Simulation summary

- the aqueous cleavage of the Si-O bond of Si(OH)3-OSO2OH (a cluster model of SiO2 in sulfuric acid) by water (helped by H3PO4), 3 further explicit waters, etchant at 1 mol/L, an alternative to the lowest path found, associative path: r2SCAN-D4/SMD//B3LYP-D4 (remark: this method missed its lab check) overall free-energy barrier ΔG‡ (25 °C, largest climb from the reactants or any earlier minimum) 43.0 kJ/mol
- reaction cod* + O* → cyclo[CH2CH2CHCHCH2CHCHCH]* + OH* on Cu(111), cod: 1,5-cyclooctadiene: RPBE//rev-vdW-DF2 (remark: not checked against measurements) ΔE_r (each adsorbed species calculated separately) 0.12 eV
- a-InZnO (In:Zn = 1:1), In atom (bonded to 6 O at 2.14 to 2.32 Å), defect-free quenched configuration #3: LAK on r2SCAN geometries (remark: such values missed their lab check, which had only other elements; a learned potential made the glass) C_Q(¹¹⁵In) -101 MHz
- the reaction MoO(NH)(OH)Cl2* → MoO(NH)Cl2* + OH* on Mo/N-terminated β-Mo2N(001): harmonic transition-state theory on RPBE//rev-vdW-DF2 log10 of the forward rate constant in s⁻¹ at 200 °C 7.5, log10 of the forward rate constant in s⁻¹ at 300 °C 8.5, log10 of the forward rate constant in s⁻¹ at 400 °C 9.1, log10 of the reverse reaction rate per site in s⁻¹ at unit coverages and 300 °C 7.2